We ran r2SCAN+rVV10 on the (021) surface of NaVCl6 in C2/c, No. 15 and found that its specific surface energy is 0.2 J m⁻². When CuCdPt2O6 in Cmmm, No. 65 is calculated with r2SCAN+U, the B_0 is 206 GPa. We ran r2SCAN+rVV10 on Na2BaNb4O8 in P63/mmc, No. 194 and found that its rigidity modulus is 71 GPa and its Young's modulus is 186 GPa. When La2Ta3O8S2 in Pnnm, No. 58 is calculated with r2SCAN, the mean atomic volume is 15 A^3/atom. When TiMoC2 in C2/m, No. 12 is calculated with r2SCAN, the net magnetization is 0.0 μ_B/atom. When the (411) surface of CdTe3 in Im-3m, No. 229 is calculated with r2SCAN+rVV10, the specific surface energy is 0.3 J m⁻². When ZnHfN2 in P3m1, No. 156 (temperature: 300, grain: 20, mass of: Hf, mass: 91.2) is calculated with Boltzmann equation in r2SCAN, with Hf's mass set to 91.2, the share of κ_lat due to interband phonon tunnelling at room temperature (r2SCAN, Boltzmann equation, mass substitution on one element) is 2.42 %, the r2SCAN BTE 4ph share of heat-carrying phonon scattering at room temperature with mass substitution on one element is 9.4 %, the κ-weighted median phonon MFP at room temperature with mass substitution on one element (Boltzmann transport, r2SCAN meta-GGA) is 24.5 nm, the κ_L along a at room temperature (BTE, r2SCAN, one element's mass modified) is 10.01 W/(m·K), the b-axis lattice thermal conductivity at room temperature (BTE, r2SCAN) with the atomic mass of one element changed is 10.01 W/(m·K) and the lattice thermal conductivity along the c axis at room temperature (BTE, r2SCAN, one element's mass modified) is 7.76 W/(m·K). When Ag2BiNi2V2O8(AsO4) in I41/acd, No. 142 (temperature: 300) is calculated with r2SCAN+U (remark: without scattering by spins), the lattice thermal conductivity along the most conductive direction at room temperature (BTE, r2SCAN+U) is 1.10 W/(m·K), the r2SCAN+U BTE mean phonon thermal conductivity at room temperature neglecting phonon-isotope scattering is 1.08 W/(m·K), the κ_L along a at room temperature (BTE, r2SCAN+U) is 1.10 W/(m·K), the lattice thermal conductivity along the b axis at room temperature (BTE, r2SCAN+U) is 1.10 W/(m·K) and the c-axis lattice thermal conductivity at room temperature from the Boltzmann transport equation with r2SCAN+U is 1.03 W/(m·K). We ran PBEsol on the (101) surface of Ba2Pd in I41/amd, No. 141 and found that its specific surface energy is 0.4 J m⁻². When RhTe in R-3m is calculated with vdW-DF-cx, the ρ_calc is 8.75 g/cm3, the formation energy with respect to competing phases is 201 meV/atom and the DOS at E_F is 0.98 per eV per atom. We ran r2SCAN on Hf2TiSnB4 in P-6m2 and found that its rigidity modulus is 153 GPa and its Young's modulus is 363 GPa. We ran r2SCAN+rVV10 on the (201) surface of La3RuON4 in P4/mbm, No. 127 (remark: perhaps lowered by a distortion) and found that its specific surface energy is 0.6 J m⁻². When GeSe in R3m, No. 160 is calculated with r2SCAN, the ρ_calc is 5.28 g/cm3, the formation energy with respect to competing phases is 68 meV/atom and the E_coh is 3.37 eV/atom. Experiment gives GeSe (Pnma) a cohesive energy of 642 kJ/mol (heats of formation). Experiment gives GeSe (orthorhombic, Pnma) a density of 5.6 g/cm³ (298 K). When Ti2Ta in I4/mmm, No. 139 is calculated with LDA, the B_0 is 145 GPa. When CaInSi in P3m1, No. 156 is calculated with r2SCAN, the ρ_calc is 4.03 g/cm3, the formation energy with respect to competing phases is 148 meV/atom, the E_coh is 3.41 eV/atom and the DOS at E_F is 0.36 per eV per atom. We ran r2SCAN with independent particles and HSE06's gap on Ga4Ge2As4H5BrCl4 in P3m1, No. 156 and found that its polarization-dependent absorption edge shift is 2.70 eV, its ion-clamped dielectric constant within the independent-particle approximation (IPA) is 5.65, its maximum theoretical power conversion efficiency (PCE) of a solar absorber layer 500 nm thick is 25.5 % and its abs. coeff. (589 nm) is 2.54 per μm.